crystal & space group & method & average volume per atom [Å^3/atom] \\
\hline
S$_4$Se$_2$V$_2$W & P3m1 & r2SCAN+rVV10 & 19.2 \\
Al$_{12}$Mg$_{16}$W & R3m & r²SCAN & 19.3 \\